[r2SCAN on r2SCAN+rVV10 geometries] dehydrated a-SiO2 (strained, exposed Si sites, 1.4 free OH nm⁻²), C atom (bonded to 3 H and Si; C-Si 1.85 Å) of intact adsorbed SiMe2(NMe2)2, coverage 0.69 per nm² (remark: one small patch, and a learned potential made the glass; the surface is metastable, as it has a lower form): C Bader charge (ground state) = -0.78 e, Bader charge on C in the core-hole state, including the charge of the hole = -1.41 e, adsorbate's uptake of Bader electrons in response to core ionisation (overstates the charge transfer) = 0.08
[r2SCAN on r2SCAN+rVV10 geometries] pristine Ru(0001), C atom (bonded to 2 H and 2 C; one of 2 alike) of intact adsorbed (benzene)(1,3-cyclohexadiene)ruthenium, coverage 0.99 per nm² (remark: partly dissociated, with a bond stretched by over 18%; at best metastable, as a reacted form is lower): C Bader charge (ground state) = 0.06 e, initial-state C 1s CLS range over like atoms (max − min) = 0.08 eV